amorphous SiO2 surface with an OH density of 4.1 nm⁻², reaction O-[C4H12NSi]* + WCl5 → O-WCl4* + [C4H12NSi]Cl at a full inhibitor layer of bis(dimethylamino)dimethylsilane (bound by SiMe2(NMe2)2 + H* → SiC4H12N* + C2H7N; 2.1 per nm²), less one molecule per cell,, 10 Pa gas pressure, 1.45 nm² cell by transition-state theory on r2SCAN+rVV10 (remark: not checked against measurements; one patch of a glass that a learned potential made; the reference layer relaxed to a lower form; the slab has a lower form; with estimated vibrations) → log10 of the net rate per site in s⁻¹, ignoring competing reactions (250 °C) -13.6, log10 of the net rate per site in s⁻¹, ignoring competing reactions (400 °C) -10.7, log10 of the net rate per site in s⁻¹, ignoring competing reactions (550 °C) -8.9